- Si(111):CH3 (one CH3 bound to each first-layer Si), etch step (*Si)3Si(CH3) + H2O(g) + H2O(g) → (*Si)3Si(OH) + CH4(g) + H2O(g) (H2O replacing CH3, with a second H2O as the proton's relay), cell area 1.15 nm²: transition-state theory on HSE06-D3(BJ)//r2SCAN+rVV10 (remark: r2SCAN+rVV10 missed its lab check on barriers) log10 of the forward rate constant (s⁻¹) at 25 °C, starting from the adsorbed reactant -47.3, log10 of the forward rate constant (s⁻¹) at 250 °C, starting from the adsorbed reactant -23.6, log10 of the forward rate constant (s⁻¹) at 600 °C, starting from the adsorbed reactant -11.1